Simulation summary

| crystal | symmetry | functional | result |
|---|---|---|---|
| orthorhombic CrO | Cmcm | r2SCAN+U | volume 11.9 Å3/atom |
| CsBaBr3 | Cmcm | r2SCAN+rVV10 | net magnetic moment μ 0.00 Bohr magnetons per atom |